Simulation summary

At the RPBE//rev-vdW-DF2 level, CH₂CHCHCHO adsorbed on the Rh(211) surface (remark: the same calculation in rev-vdW-DF2 missed its lab check) shows a formation energy (gas-phase references: CH₄, H₂O, H₂) of 4.20 eV. According to DFT-r2SCAN, F interstitial in low-density amorphous InGaZnO₄ (5.53 g/cm³) (at a site where it rests at charge -1 as a fluoride ion, with F bonded to Zn at 1.95 Å, Zn at 2.08 Å, Fermi level at the conduction band minimum, against ½F2) (remark: a learned potential made the glass; not checked against measurements; one site in one model) has a formation energy in charge state -1 of -3.16 eV.